Simulation summary

a short-circuited Ru(0001)/HfO2(111)/Ru(0001) capacitor with a polar Pca2_1 film (10-cation-plane film, Ru (hcp) strained to match, abrupt contacts, single-domain state, P vs. cubic fluorite) was studied in PBEsol with a finer k-mesh on r2SCAN+rVV10 geometries (remark: the same calculation in HSE06 missed its lab check), where its electron injection barrier at the electrode from which the polarization points away equals 1.81 eV, its electron SBH at the interface on the head side of the polarization vector equals 2.05 eV, its EF − EV at the interface that the polarisation points away from equals 2.56 eV and its hole barrier Φh at the interface with positive bound polarization charge equals 2.32 eV.
a wurtzite-phase Al0.67Sc0.33N(0001) layer between two platinum (111) contacts held at the same potential (8 cation planes, ordered alloy with zigzag chains of the minority cation, fcc Pt strained to the film, abrupt single-domain model, first metal plane of the top electrode replaced by Mo, polarization pointing toward the top interface) was studied in LDA on r2SCAN+rVV10 geometries (remark: the same calculation in HSE06 missed its lab check; an electrode reconstructed), where its electron injection barrier at the electrode from which the polarization points away equals 1.46 eV, its electron SBH at the interface on the head side of the polarization vector equals 1.16 eV, its EF − EV at the interface that the polarisation points away from equals 1.24 eV and its hole barrier Φh at the interface with positive bound polarization charge equals 1.54 eV.
an MFM capacitor at 0 V (ferroelectric: Pca21 Hf0.5Zr0.5O2 (111), both electrodes: Pt (111)) (6 cation planes thick, ordered alloy, fcc Pt strained to fit the film, abrupt single-domain model, polarization counted from cubic fluorite, with 1 O removed for each outermost cation at its top interface, polarized toward the top interface) was studied in HSE06 band edges on the r2SCAN+rVV10 line-up (remark: this method missed its lab check; an electrode reconstructed; the film became polar in the plane at an interface), where its electron injection barrier at the electrode from which the polarization points away equals 2.60 eV, its electron SBH at the interface on the head side of the polarization vector equals 1.62 eV, its EF − EV at the interface that the polarisation points away from equals 3.10 eV and its hole barrier Φh at the interface with positive bound polarization charge equals 4.08 eV.
a shorted parallel-plate capacitor made of (0001)-oriented WZ Al0.67Sc0.33N and (111)-oriented, titanium-terminated TiN electrodes (8 cation planes thick, ordered alloy with zigzag chains of the rarer cation, rock-salt TiN strained to fit the film, single domain, with In in place of all the outermost cations at its top interface, polarized toward the top interface) was studied in RPBE on r2SCAN+rVV10 geometries (remark: the same calculation in HSE06 missed its lab check; the electrode is strained by up to 5.6%; an interface reacted), where its electron injection barrier at the electrode from which the polarization points away equals 0.41 eV, its electron SBH at the interface on the head side of the polarization vector equals 0.98 eV, its EF − EV at the interface that the polarisation points away from equals 2.47 eV and its hole barrier Φh at the interface with positive bound polarization charge equals 1.90 eV.